| compound | symmetry | theory | net magnetization [μ_B/atom] |
|---|---|---|---|
| PdCo10Fe3 | No. 156 | LDA | 1.53 |